DFT results

RPBE//rev-vdW-DF2 predicts that the process Mo(NH)I(a) → Mo(HI)N(a) on a β-Mo2N(001) slab terminated by Mo/N (remark: this method puts whole depositions too far uphill; the program warned about an electronic state) has a reaction energy for separately adsorbed reactants and products of 2.12 eV.